According to HSE06, Ag2MnF8 [C2/m] has a maximum absolute local magnetic moment on Mn (atomic-sphere integration) of 2.54 μB, a maximum absolute local magnetic moment on Ag (atomic-sphere integration) of 0.60 μB and a maximum absolute local magnetic moment on F (atomic-sphere integration) of 0.16 μB.